CuFeO3 (space group Pnma) | r2SCAN+U | modulus of elasticity in shear 27 GPa | Young's modulus E 67 GPa
Co19Si8B4 (space group C2) | DFT-r2SCAN | modulus of elasticity in shear 106 GPa | Young's modulus E 277 GPa
delta′-SrSiO3 (space group P21/c) | DFT-r2SCAN | modulus of elasticity in shear 45 GPa | Young's modulus E 115 GPa
Li6MgIn2 (space group Pnnm) | DFT-r2SCAN | modulus of elasticity in shear 16 GPa | Young's modulus E 41 GPa
Tm2GaGe (space group P2_1/m) | DFT-r2SCAN | modulus of elasticity in shear 62 GPa | Young's modulus E 151 GPa
Zr2Be2Tl (space group P4/mbm) | DFT-r2SCAN | modulus of elasticity in shear 90 GPa | Young's modulus E 215 GPa
Sc2NiGe (space group P2_1/m) | DFT-r2SCAN | modulus of elasticity in shear 56 GPa | Young's modulus E 142 GPa
Nb2S (space group C2/m) | DFT-r2SCAN | modulus of elasticity in shear 62 GPa | Young's modulus E 161 GPa
Co5Al8 (space group I-43m) | DFT-r2SCAN | modulus of elasticity in shear 70 GPa | Young's modulus E 183 GPa
Ba2ZnSe3 (space group Pnma) | DFT-r2SCAN | modulus of elasticity in shear 23 GPa | Young's modulus E 57 GPa
Hf2ZrSnN (space group Cmcm) | DFT-r2SCAN | modulus of elasticity in shear 63 GPa | Young's modulus E 167 GPa
Sr12Fe8O27 (space group P-1) | r2SCAN+U | modulus of elasticity in shear 75 GPa | Young's modulus E 190 GPa